r2SCAN+rVV10 predicts that As2O5 in Pnma has a theoretical density of 4.81 g cm⁻³ and a cohesive energy of 4.12 eV/atom. Experiment gives As2O5 (P212121) a cohesive energy of 4.0329 eV per atom (0 K). Experiment gives As2O5 (amorphous) a density of 4.32 g/cm³ (298 K).

r2SCAN+U+rVV10 gives ReInMnO7 in No. 147 a theoretical density of 6.01 g cm⁻³.

r2SCAN gives ZnAg2SiTe4 in No. 82 a ΔEf of -0.23 eV/atom.

r2SCAN+rVV10 predicts that alpha-Y2Si2O7 has a ΔEf of -3.56 eV/atom.

r2SCAN predicts that V3B7 in No. 12 has a theoretical density of 4.95 g cm⁻³, an energy relative to the most stable decomposition products of 28 meV/atom, a cohesive energy of 6.38 eV/atom and an electronic density of states at the Fermi level N(EF) of 0.35 per eV per atom.

r2SCAN+rVV10 predicts that Li2SbAsO6 in R3 has a bulk modulus K of 98 GPa.

r2SCAN gives Cu18Au6TlTe in Pmmm a V/N of 14.5 Å^3/atom.

r2SCAN gives Tm8Te in P-62m (face: (0 0 1)) a weighted surface energy of the Wulff shape of 1.12 J/m^2, a fraction of the Wulff shape covered by the predominant {hkl} family of 29 %, a Wulff shape flatness of 1, an elongation of the Wulff polyhedron of 1.1, a particle sphericity from the Wulff construction of 0.97 and a contribution of {0001} to the surface area of the equilibrium crystal shape (ECS) of 3 %.